Simulation summary

La5Cu5O13 (space group P4/m), (100) surface, ending in half a plane of La over CuO | r²SCAN | surface energy: 1.18 J/m2
HfZrO4 (space group Pc), La on Hf's site next to Ti on Hf's site, an ordered alloy | r²SCAN (remark: the host may rearrange around La_Hf–Ti_Hf(+1)) | transition level above valence band (+1/0): 0.01 eV